Simulation summary

Crystal; Symmetry; Theory; Remark; Average DOS within approximately ±0.4 eV of the Fermi level [states/eV per atom]; Spin polarisation of the electronic states near the Fermi level [%]; Largest local magnetic moment (spin contribution) [Bohr magnetons]
rhombohedral Cr2 N5 Ti3; #166; GGA-PBEsol; not the ground state; 0.508; 20.77; 2.378